At the LDA level, Ta₃Pt₅ (Cmmm) (remark: doubtful: it includes the strain energy of another functional's geometry) shows an energy of formation of -0.60 eV per atom.
According to PBEsol, Ba2PtF6 (I4/mmm) (remark: doubtful: a missing or small moment may come from starting with too little spin, or none) has an energy of formation of -2.78 eV per atom.
According to SevenNet-l3i5 (machine-learned potential), Co₂Au₂GaSb (P6̄m2) has an energy of formation of 0.11 eV per atom.
According to PBEsol, Fe2Au6Cu (C2/m) has an energy of formation of 0.10 eV per atom.
According to PET-MAD-S 1.6 (machine-learned potential), V₅Pb (Cmmm) has an energy of formation of 0.15 eV per atom.
According to optB88-vdW, Cu₇In (Fm3̄m) (remark: doubtful: it includes the strain energy of another functional's geometry) has an energy of formation of 0.07 eV per atom.
At the r2SCAN level, CoAgCu₆ (Pmm2) shows an energy of formation of 0.14 eV per atom.
At the r²SCAN+rVV10 level, CO₂ (Pbcn) (remark: doubtful: it includes the strain energy of another functional's geometry) shows an energy of formation of -1.35 eV per atom.
At the N12 level, MnCo4Ni (P2/m) (remark: doubtful: it includes the strain energy of another functional's geometry) shows an energy of formation of 0.07 eV per atom.
At the rev-vdW-DF2 level, CoNi₅Si₃ (I4̄m2) (remark: doubtful: it includes the strain energy of another functional's geometry) shows an energy of formation of -0.38 eV per atom.
According to PBEsol, MgZrNi2Sb2 (R3m) has an energy of formation of -0.64 eV per atom.
According to PBEsol, GdInSe₂ (R3̄m) has an energy of formation of -1.28 eV per atom.
According to HSE06, MgHgS₂ (Cm) has an energy of formation of -0.88 eV per atom.
At the r2SCAN level, Nb₂Pt₂GeSi (Pmc2₁) shows an energy of formation of -0.73 eV per atom.
At the BLYP level, MnFe₃PtNi (Pm) (remark: doubtful: it includes the strain energy of another functional's geometry) shows an energy of formation of 0.09 eV per atom.
At the r2SCAN level, PbNiPt₂O₆ (Cmmm) shows an energy of formation of -0.81 eV per atom.
According to AM05, SrMg2Bi2O8 (R-3) (remark: doubtful: it includes the strain energy of another functional's geometry) has an energy of formation of -1.51 eV per atom.
At the r2SCAN level, Cd₄SSe₃ (C2/m) shows an energy of formation of -0.66 eV per atom.
At the r2SCAN level, Al₅Sc₃ (Cmmm) shows an energy of formation of -0.45 eV per atom.
At the r2SCAN level, BaNb₅O₈ (P4/m) shows an energy of formation of -2.72 eV per atom.
At the LDA level, RuCo4Ga3 (P4/mmm) (remark: doubtful: it includes the strain energy of another functional's geometry) shows an energy of formation of -0.20 eV per atom.
According to AM05, Y₂ZnIn (Fm3̄m) (remark: doubtful: it includes the strain energy of another functional's geometry) has an energy of formation of -0.44 eV per atom.
At the r²SCAN+rVV10 level, Zr2PdSi2 (Immm) (remark: doubtful: it includes the strain energy of another functional's geometry) shows an energy of formation of -0.99 eV per atom.
At the r²SCAN+D3(BJ) level, MoW3Te8 (Cc) shows an energy of formation of -0.16 eV per atom.
At the PBEsol+D3 level, Na2CdSTe (P3m1) shows an energy of formation of -0.93 eV per atom.
At the PBEsol level, Ba₂PbS₃ (P3̄m1) shows an energy of formation of -1.60 eV per atom.
At the PET-OMat-S (machine-learned potential) level, VFe (P4/mmm) shows an energy of formation of -0.13 eV per atom.
According to PET-OMat-S (machine-learned potential), Ni₄IrCu₂ (C2/m) has an energy of formation of 0.03 eV per atom.
According to SevenNet-l3i5 (machine-learned potential), RbBrF₆ (R3̄m) has an energy of formation of -1.58 eV per atom.
At the PET-OMat-S (machine-learned potential) level, HfTi4C5 (R-3m) shows an energy of formation of -0.87 eV per atom.
At the r2SCAN level, Y₂MnPt₉ (I4/mmm) (remark: not the ground state) shows an energy of formation of -0.84 eV per atom.
At the SevenNet-0 (machine-learned potential) level, LuPt₂Al₂ (P4/nmm) shows an energy of formation of -1.10 eV per atom.